First-principles data

trigonal ordered Sn0.75Si0.25O2 in #143 by DFT-PBEsol (remark: doubtful: the cell and its end members may not have kept one structure) => E_mix (ref. SiO2 and SnO2, both P6322) 10.36 meV per atom
trigonal ordered Sn0.25Si0.75O2 in #143 by DFT-PBEsol (remark: doubtful: the cell and its end members may not have kept one structure) => E_mix (ref. SiO2 and SnO2, both P6322) 8.448 meV per atom
SnSiO4 in P63 by DFT-r2SCAN (remark: doubtful: the cell and its end members may not have kept one structure) => E_mix (ref. SiO2 and SnO2, both P6322) 7.058 meV per atom